First-principles data

monoclinic Cr3 Ir7 (space group P2_1/m); r2SCAN meta-GGA; maximum local magnetic moment: 2.34 μB; saturation magnetization: 0.00 T; magnitude of the spin polarization at the Fermi level: 0.00 %; energy by which FM order is favored over the best competing order: -102 meV per magnetic atom
WC-type NbN (space group P-6m2), (30-31) surface; r2SCAN+rVV10; surface energy per unit area: 3.28 J m-2
triclinic K2 Se3 Sn1 (space group P-1), Va_{Sn}^0, in the tin-rich limit; r2SCAN+rVV10; formation energy: 2.49 eV
NaAlSi2O6 jadeite, (110) facet; r2SCAN+rVV10; ionisation energy: 7.85 eV
orthorhombic Ti3 V1 (space group Immm), (011) facet; r2SCAN meta-GGA; work function φ: 3.44 eV
trigonal Co6 Fe3 Ga2 Ni1 (space group P-3m1); r2SCAN meta-GGA; incompressibility: 205 GPa
triclinic Ge5 Hf1 O24 Zn12 (space group P1), (10-2) facet; r2SCAN meta-GGA; surface energy per unit area: 1.12 J m-2
orthorhombic Ag2 Sn1 Te3 (space group Imm2), (112) facet; r2SCAN+rVV10; surface energy per unit area: 0.38 J m-2